Calculated properties

Na<sub>2</sub>LiCoH<sub>6</sub> (space group P-3m1) by DFT (PBEsol) → shear modulus (Hill average) 16.05 GPa, Young's modulus (Hill average) 38.62 GPa, elastic constant C11 56.51 GPa, elastic constant C12 11.77 GPa, elastic constant C13 -2.97 GPa
MgCdZn4O6 (space group C2/m) by MACE-MPA-0 (machine-learned potential) → shear modulus (Hill average) 57.77 GPa, Young's modulus (Hill average) 153.5 GPa, Poisson's ratio (Hill average) 0.328, longitudinal speed of sound in a polycrystal 5.941 km/s, transverse speed of sound in a polycrystal 3.005 km/s, elastic Debye temperature 455.3 K
NpSi (space group Cmcm), (001) face, film thickness 13.6 Å by DFT (r2SCAN) → work function 4.11 eV
rock-salt barium oxide by r2SCAN-L → calculated widest gap near the Fermi level 2.164 eV, calculated gap between filled and empty levels 2.164 eV [lab value: band gap = 4.2 eV (single crystal)]